DFT results

Task: estimate the r²SCAN result for CaCuW2O8 in P-1.
Answer: m_e* 6.30 mₑ